The neutral vanadium self-interstitial in Sn2VTiS8 in C2/m, #12 (supercell of 24 atoms) was studied in HISS, where its net spin moment of the cell equals 7 μB and its largest spin moment on one atom equals 2.610 μB.